With transition-state theory on optB88-vdW//r2SCAN+rVV10, we obtain for the reaction O-H* + MoCl5 → O-MoCl4* + HCl at a full inhibitor layer of methanesulfonic acid (bound by MeSO3H + OH* → CH3SO3* + H2O; 3.6 per nm²), less one molecule per cell, on amorphous Al2O3 with 7.2 OH/nm² (cell footprint 1.11 nm², gas pressure set to 10 Pa) (remark: not checked against measurements; one patch of a glass that a learned potential made; the slab has a lower form; with estimated vibrations) a log10 of the net rate per site in s⁻¹, ignoring competing reactions (250 °C) of 4.0, a log10 of the net rate per site in s⁻¹, ignoring competing reactions (400 °C) of 3.3 and a log10 of the net rate per site in s⁻¹, ignoring competing reactions (550 °C) of 2.7.
Calculations on the reaction MoO2Cl2 → MoO2Cl* + Cl* at a full inhibitor layer of (dimethylamino)trimethylsilane (bound by SiMe3(NMe2) → SiC5H14N* + ½ H2; 1.9 per nm²) on Ru(0001) (clean surface) (cell footprint 1.57 nm², gas pressure set to 10 Pa) with transition-state theory on optB88-vdW//r2SCAN+rVV10 (remark: not checked against measurements; a lower path may exist; from a constrained structure, not a true saddle; the inhibitors move aside, over an unknown barrier; the rate leaves out the wait in a deeper state, so may be far too fast; the top may be a constrained point on the way into the layer; with estimated vibrations) yield a log10 of the net rate per site in s⁻¹, ignoring competing reactions (250 °C) of 4.1, a log10 of the net rate per site in s⁻¹, ignoring competing reactions (400 °C) of 3.5 and a log10 of the net rate per site in s⁻¹, ignoring competing reactions (550 °C) of 2.1.
With transition-state theory on r2SCAN+rVV10, we obtain for the reaction SiH3(NiPr2) → SiH2(NiPr2)* + H* (SiH3(NiPr2) = (diisopropylamino)silane) at a full inhibitor layer of butanethiol (bound by BuSH → C4H9S* + ½ H2; 5.9 per nm²), less one molecule per cell, on bare Mo(110) (1.54 nm² cell, gas at 10 Pa) (remark: not checked against measurements; from a constrained structure, not a true saddle; other bonds change too; the top may be a constrained point on the way into the layer; with estimated vibrations) a log10 of the net rate per site in s⁻¹, ignoring competing reactions (150 °C) of -11.4, a log10 of the net rate per site in s⁻¹, ignoring competing reactions (250 °C) of -9.6 and a log10 of the net rate per site in s⁻¹, ignoring competing reactions (350 °C) of -8.3.
With transition-state theory on rev-vdW-DF2//r2SCAN+rVV10, we obtain for the reaction Ru(EtCp)2 → C14H17Ru* + H* (by C-H scission, on the surface's metal atoms; Ru(EtCp)2 = bis(ethylcyclopentadienyl)ruthenium) on clean TiN (100) facet (cell footprint 1.16 nm², gas pressure set to 10 Pa) (remark: this method missed its lab check on sticking probabilities; assumes that the H is carried off; crowded by its periodic images; its electronic state is in doubt) a log10 of the net rate per site in s⁻¹, ignoring competing reactions (150 °C) of -5.3, a log10 of the net rate per site in s⁻¹, ignoring competing reactions (250 °C) of -4.5, a log10 of the net rate per site in s⁻¹, ignoring competing reactions (350 °C) of -3.9 and a log10 of the net rate per site in s⁻¹, ignoring competing reactions (450 °C) of -3.4.
Calculations on the reaction MoOF5* + H2 → MoHF5(OH)* on amorphous TiO2 with 4.1 OH per nm², carrying the product of O-H* + MoF6 → O-MoF5* + HF (with that O pulled off the surface in the product's settled form) (cell footprint 1.46 nm², gas pressure set to 10 Pa) with transition-state theory on HSE06-D3(BJ)//r2SCAN+rVV10 (remark: not checked against measurements; one patch of a glass that a learned potential made; the precursor's own reaction is doubtful; the product can fall back, so it assumes a further step that takes 1 s; the reference surface relaxed to a lower form; with estimated vibrations) yield a log10 of the net rate per site in s⁻¹, ignoring competing reactions (150 °C) of -24.4, a log10 of the net rate per site in s⁻¹, ignoring competing reactions (250 °C) of -20.7, a log10 of the net rate per site in s⁻¹, ignoring competing reactions (350 °C) of -19.2 and a log10 of the net rate per site in s⁻¹, ignoring competing reactions (450 °C) of -18.2.
With transition-state theory on optB88-vdW//r2SCAN+rVV10, we obtain for the reaction SiMe3(NMe2) → C5H14NSi* + H* (by C-H scission, on the surface's metal atoms; SiMe3(NMe2) = (dimethylamino)trimethylsilane) on W(110) with a (2×1) overlayer of 0.5 ML O in threefold hollow sites (cell footprint 1.13 nm², gas pressure set to 10 Pa) (remark: r2SCAN+rVV10 missed its lab check on sticking probabilities; a lower path may exist; assumes that the H is carried off) a log10 of the net rate per site in s⁻¹, ignoring competing reactions (150 °C) of 4.4, a log10 of the net rate per site in s⁻¹, ignoring competing reactions (250 °C) of 4.3, a log10 of the net rate per site in s⁻¹, ignoring competing reactions (350 °C) of 3.9 and a log10 of the net rate per site in s⁻¹, ignoring competing reactions (450 °C) of 3.5.
Calculations on the reaction [C5H9O2]* + HfCp(NMe2)3 → NMe2* + [C5H9O2]Hf(C5H5)(NMe2)2 (HfCp(NMe2)3 = (cyclopentadienyl)tris(dimethylamido)hafnium) at a full inhibitor layer of pivalic acid (bound by tBuCOOH + OH* → C5H9O2* + H2O; 2.8 per nm²), less one molecule per cell, on amorphous SiO2 with 4.1 OH/nm² (cell footprint 1.45 nm², gas pressure set to 10 Pa) with transition-state theory on rev-vdW-DF2//r2SCAN+rVV10 (remark: not checked against measurements; from a constrained structure, not a true saddle; one patch of a glass that a learned potential made; the slab has a lower form; with estimated vibrations) yield a log10 of the net rate per site in s⁻¹, ignoring competing reactions (150 °C) of -19.0, a log10 of the net rate per site in s⁻¹, ignoring competing reactions (250 °C) of -16.3 and a log10 of the net rate per site in s⁻¹, ignoring competing reactions (350 °C) of -14.4.
With transition-state theory on HSE06-D3(BJ)//r2SCAN+rVV10, we obtain for the reaction Mo(CO)6 → Mo(CO)5* + CO at a full inhibitor layer of benzotriazole (bound by benzotriazole + NH2* → C6H4N3* + NH3; 3.4 per nm²) on a-Si3N4 with 4.3 NH2/nm² and 4.3 NH/nm² (cell footprint 1.16 nm², gas pressure set to 10 Pa) (remark: not checked against measurements; a higher saddle may lie on the way; from a constrained structure, not a true saddle; its edge-sharing tetrahedra may be unusually reactive; one patch of a glass that a learned potential made; the constraint may raise the top; the slab has a lower form; with estimated vibrations) a log10 of the net rate per site in s⁻¹, ignoring competing reactions (150 °C) of -35.1, a log10 of the net rate per site in s⁻¹, ignoring competing reactions (250 °C) of -28.5 and a log10 of the net rate per site in s⁻¹, ignoring competing reactions (350 °C) of -23.9.